formula  symmetry  theory  remark  highest-frequency Γ mode without LO–TO splitting [cm^-1]
hexagonal YZrCu₂Ga₂  P-6m2, #187  PET-MAD-S 1.6 (machine-learned potential)  without LO-TO splitting  227